Computed values

## InGa3Al2P6 (P3m1)
GW (G0W0@PBE) results
theoretical direct band gap: 2.065 eV

## La2TaNbO8 (P2), +0.5% uniaxial strain along [001]
PBE0 results
theoretical bandgap: 5.83 eV